{"compound": "BiAs₂Sb₃Se₄Te₅", "system": "2D sheet", "method": "r²SCAN+rVV10", "remark": "doubtful: it includes the strain energy of another functional's geometry", "energy of mixing from Bi3Sb3Se4Te5 and As3Sb3Se4Te5 as such sheets [meV/atom]": 6.619}